Calculated properties

DD-PBE0 on HSE06 geometries gives technetium incorporated on the indium sublattice (TcIn) in bixbyite In2O3 (space group Ia-3) (charge +2, spin 1, on the In site with 6 O at a mean 2.19 Å, about C2 symmetry, nucleus: In with 6 O at 2.15 to 2.34 Å, 3.4 Å from the atom with the most spin, mean of 2 alike) (remark: the isotropic part lacks core polarization) an isotropic ¹¹⁵In hyperfine coupling a of 58.0 MHz and an axial ¹¹⁵In hyperfine coupling b (A∥ = a + 2b) of 1.81 MHz.